β-Si3N4 (P63/m), interstitial P, charge +2, 1 unpaired electron by HSE06 hybrid DFT => on-site force constant of P along the softest direction 4.2 eV/Å², P self-force constant in the principal direction of intermediate stiffness 13.2 eV/Å², on-site force constant of P along the stiffest direction 15.9 eV/Å²